{"formula": "Cr3MnSe4", "sg": "P2/m", "case": "+1.2% uniaxial strain along [100]", "xc": "GGA-PBEsol", "atomic volume [Å^3/atom]": 16.5}
{"formula": "Ge8SSe3Te4", "sg": "Pm", "case": "+1.6% [010] uniaxial strain", "xc": "rev-vdW-DF2", "computed VBM–CBM gap [eV]": 0.44}